SiC (space group F-43m), intrinsic stacking fault on (111), under 2% tensile biaxial strain in the plane by HSE06 on r2SCAN geometries => −eΔφ across the fault, going toward the cation face (φ = electrostatic potential) 0.290 eV
cubic InAs (space group F$\bar{4}$3m), coherent twin interface on the (111) plane, a rotation twin, under 2% tensile biaxial strain in the plane by LDA on r2SCAN geometries => −eΔφ across the fault, going toward the cation face (φ = electrostatic potential) 0.017 eV